DFT results

Task: estimate the a photovoltaic cell's simulation (drift-diffusion, with HSE06's gap and AMSET on r2SCAN's bands) result for SiAs4Te8 (F-43m).
Answer: cell efficiency under the laser at 450 nm 3.83 %, fill factor under the laser at 450 nm 54 %, short-circuit current per watt under the laser at 450 nm 363 mA/W and open-circuit voltage under the laser at 450 nm 0.20 V

Q: What does a photovoltaic cell's simulation (drift-diffusion, with HSE06's gap and AMSET on r2SCAN's bands) give for Ca3UAs4 (calcium uranium arsenide) (I4/mmm)?
A: The cell efficiency under the laser at 450 nm is 3.6 %, the fill factor under the laser at 450 nm is 53 %, the short-circuit current per watt under the laser at 450 nm is 360 mA/W and the open-circuit voltage under the laser at 450 nm is 0.19 V.

Task: estimate the a photovoltaic cell's simulation (drift-diffusion, with HSE06's gap and AMSET on r2SCAN's bands) result for RbLiMgS2 (rubidium lithium magnesium sulfide) (I-4m2).
Answer: cell efficiency under the laser at 450 nm 0.00 %

Task: estimate the a photovoltaic cell's simulation (drift-diffusion, with HSE06's gap and AMSET on r2SCAN's bands) result for Cd5SeS4 (R3m).
Answer: cell efficiency under the laser at 450 nm 38.1 %, fill factor under the laser at 450 nm 85 %, short-circuit current per watt under the laser at 450 nm 361 mA/W and open-circuit voltage under the laser at 450 nm 1.25 V

Q: What does a photovoltaic cell's simulation (drift-diffusion, with HSE06's gap and AMSET on r2SCAN's bands) give for Ag2Ga2TeS3 (C2)?
A: The cell efficiency under the laser at 450 nm is 46.9 %, the fill factor under the laser at 450 nm is 86 %, the short-circuit current per watt under the laser at 450 nm is 358 mA/W and the open-circuit voltage under the laser at 450 nm is 1.52 V.